Calculated properties

1. ZnO (P63mc): r2SCAN total Raman efficiency S_tot 19 ×10⁻⁹ per cm per sr